Calculated properties

monoclinic Ga5AlAs6 (Cm) | DFT (PBE) | shortest center-to-vertex distance in the Al coordination polyhedron: 2.483 angstrom | longest Al bond length in the first coordination shell: 2.484 angstrom